[r2SCAN meta-GGA] Sn2In3PdAg2Cu4 (space group Pm): calculated energy band gap = 0.00 eV
[HSE06 hybrid DFT] GaZnAg, (11-20)-oriented film, about 9 Å thick, with Li for the outermost Ag: calculated energy band gap = 0.00 eV